Calculated properties

[rev-vdW-DF2] RhH(PF3)4 on H-precovered Rh(111) (7.6 H/nm²), slab area 1.57 × 10⁻¹⁴ cm² per cell: shortest bond from adsorbate Rh to surface Rh = 2.88 Å, shortest bond from adsorbate P to surface Rh = 2.25 Å, shortest bond from adsorbate H to surface Rh = 1.78 Å, longest Rh-P bond length within the adsorbate = 2.49 Å, longest F-P bond length within the adsorbate = 1.67 Å, Rh-H bond length within the adsorbate = 1.81 Å